First-principles data

BiSn2Te [R-3m] was studied in PBEsol, where its shear modulus μ equals 15 GPa and its Young's modulus E equals 41 GPa.
AlF3 [Pm-3m] was studied in r2SCAN, where its formation energy equals -3.9 eV/atom. In the lab, AlF3 (hexagonal, R-3c) shows a formation enthalpy of -1504.1 kJ/mol (298 K).
Within HSE06, Ca2O8Pb3 [C2/m] is found to have a calculated E_g^dir of 2.64 eV.
Tl2Nb4O11 [C2] was studied in r2SCAN+rVV10, where its net magnetic moment μ equals 0.0 μB/atom.